Computed values

With r2SCAN+rVV10, we obtain for C10H4O9Sr2 (C2/c) an elastic constant (C46) of -2.8 GPa. With r2SCAN+U, we obtain for CdNi2F6 (P42/mnm) an electron mass (in the ab plane) of 0.51 m_e and an electron mass (along c) of 0.48 m_e.